formula, space group, method, result
TlPbErCl6, P-31c, r2SCAN+rVV10, mn* parallel to the (001) plane 1.2 m0; electron effective mass me* along the c direction 3.1 m0
MgNb₂Rh₃Sb₃, Cc, DFT-r2SCAN, electron effective mass along the b axis 0.61 m0; effective electron mass at 10° to the [101] direction 0.66 m0; effective electron mass at 10° to the [10−1] direction 1.0 m0